Calculated properties

Q: What does rev-vdW-DF2 + harmonic transition-state theory give for outward diffusion of O at the Si-terminated tetragonal WSi2(112) surface (the most weakly bound atom of an adsorbed layer of 4.8 O atoms/nm² (4 per cell), with the others left on the surface, from its most stable site 2.15 to 4.3 Å deep to that up to 2.15 Å deep) (remark: not checked against measurements; a lower route may have been missed)?
A: The log₁₀(k/s⁻¹) at 200 °C is 6.0, the log₁₀(k/s⁻¹) at 300 °C is 7.3 and the log₁₀(k/s⁻¹) at 400 °C is 8.1.

Task: estimate the r2SCAN+rVV10 on r2SCAN geometries result for one impact of a neutral 25 eV Kr atom on Mo(110), with half a layer of O in threefold hollows (2×1) (incident along the normal, aimed at a point 0.1 Å from the highest Mo atom, on a line that passes 1.77 Å from O 1.1 Å above the top and 1.78 Å from O 1.1 Å above the top, slab at 0 K) (remark: not checked against measurements; one trajectory, not a mean).
Answer: ΔE from the pre-impact slab and free projectile to the relaxed slab and everything that left it, at rest 0.43 eV